Computed values

Crystal, Symmetry, Theory, Result
Sr3Ag8Al3, C2/m, r²SCAN, plasma energy 3.86 eV; rms Fermi velocity ⟨v_F²⟩^(1/2) 5.45 ×10⁵ m/s; bulk resistivity × electron mean free path 19.9 ×10⁻¹⁶ Ω m²; minimum plasma energy ħω_p 3.24 eV; highest plasma frequency ωp in any direction 4.48 eV; ρλ along the most favorable axis 14.2 ×10⁻¹⁶ Ω m²
CuBe2Cl6, C2/c, r2SCAN+rVV10, conduction-band effective mass along b 8.3 m_0; effective mass of electrons at an angle of 6° to the crystallographic a axis 10 m_0
NaCrGeS3, P2_1/m, r2SCAN+rVV10 shifted to the HSE06 gap, static refractive index n(0) 2.76; high-frequency dielectric constant ε∞ 7.61; index of refraction at 589 nm 3.28; birefringence Δn at long wavelengths 0.400; birefringence at a wavelength of 589 nm 0.784; direct absorption onset at α = 1 μm⁻¹ 1.90 eV
C24H22Cl6N6O4Zn, C2, r2SCAN+rVV10, distance to the convex hull 336 meV atom⁻¹; cohesive energy 4.75 eV per atom; density 1.74 g/cc
Eu2VSbO7, Ima2, r²SCAN, size of the Sb NMR quadrupolar coupling CQ 123 MHz; highest nuclear quadrupole resonance frequency of antimony 36.5 MHz
BiIn2SbTe4, P2/m, r2SCAN+rVV10, C11 75.0 GPa; C12 18.7 GPa; C13 28.6 GPa; C22 74.7 GPa; C23 28.5 GPa; C33 49.4 GPa
Sc5Ga5Al2, C2/m, r²SCAN, C11 157 GPa; C12 67.2 GPa; C13 34.5 GPa; C22 173 GPa; C23 49.4 GPa; C33 140 GPa
CsHgScF6, P312, r2SCAN shifted to the HSE06 gap, direct absorption onset at α = 1 μm⁻¹ 5.76 eV; computed blueshift of the absorption onset from the bandgap 0.33 eV; direct absorption onset at α = 10 μm⁻¹ 6.82 eV; α_dir(589 nm) 0.00 per μm; ideal solar conversion efficiency of a 0.5 micron thick PV cell without phonon-assisted absorption 0.0 %
Li3Y2ScSe6, C2/m, r²SCAN, computed electronic band gap 1.83 eV
C10H10AuClN2S2, C2/c, r2SCAN+rVV10, "a-axis hole mass mh,a 0.84 m_0"
YInTe2, Amm2, r2SCAN+rVV10, distance to the convex hull 38 meV atom⁻¹; cohesive energy 4.12 eV per atom; density 6.68 g/cc; heat of formation with spin-orbit effects included -1.118 eV per atom
C2H7NO2S, P2_1/c, r2SCAN+rVV10, distance to the convex hull 190 meV atom⁻¹; cohesive energy 3.92 eV per atom; density 1.56 g/cc
BaSc2Sb2O, P4/mmm, r2SCAN+rVV10, ⟨V_Bader⟩(Ba) 28.4 Å^3; ⟨V_Bader⟩(Sc) 11.0 Å^3; ⟨V_Bader⟩(Sb) 41.5 Å^3; ⟨V_Bader⟩(O) 15.3 Å^3
CaP2O6 (calcium metaphosphate), Cc, r²SCAN, incompressibility 62 GPa
Mg6NiAg5, Immm, r²SCAN, "resistivity × MFP, worst axis 11.3 ×10⁻¹⁶ Ω m²"
AgZn2Ga8, C2/m, r²SCAN, Ga 4p orbital occupancy per atom 2.1; occupied Ga 4p band center relative to the Fermi level -3.84 eV
BaCu4Al8, I4/mmm, r²SCAN, interband contribution to ε2 at 0.5 eV 79; interband contribution to ε2 at 0.75 eV 56; interband contribution to ε2 at 1 eV 47; interband contribution to ε2 at 1.25 eV 43; interband contribution to ε2 at 1.5 eV 41; interband contribution to ε2 at 2 eV 35
Ag2CuPtO4, P2/m, HSE06, max abs(m) in Cu atomic spheres 0.69 μ_B
BaOsO3, Pm-3m, r²SCAN, electric field gradient Vzz at Ba -1.05 ×10²¹ V/m²; Ba quadrupolar asymmetry parameter ηQ 0.00; size of the Ba NMR quadrupolar coupling CQ 6.01 MHz; highest nuclear quadrupole resonance frequency of barium 3.00 MHz; electric field gradient Vzz at O 12.0 ×10²¹ V/m²; O quadrupolar asymmetry parameter ηQ 0.03
Y2Zn3Ga5, Ibam, r²SCAN, Ga 4p orbital occupancy per atom 2.6; occupied Ga 4p band center relative to the Fermi level -3.75 eV
La2RuRh3Ge4, P-4m2, r²SCAN, DOS at EF 0.38 per eV per atom
Y6Ru5Pt, Immm, r²SCAN, bare Drude plasma energy 5.67 eV; minimum unscreened ħω_p over polarizations 5.23 eV; position of the lowest plasmon resonance 11.45 eV; LSPR quality factor −ε′/ε″ (λ = 633 nm) 0.34; solar absorptance at zero transmittance 40 %; daylight transmission at 10 nm thickness 40 %
Sr2Cu2PuS5, C2/m, r²SCAN, Js 0.22 T
C18H14N2, P2_1, r2SCAN+rVV10, density of states effective mass for electrons 15 m_0; Nc at 300 K 1.5e+21 cm^-3; splitting between the lowest and second-lowest conduction bands 0.00 eV; hole eff. mass 12 m_0; valence-band density-of-states effective mass 13 m_0; effective density of states in the valence band at 300 K 1.2e+21 cm^-3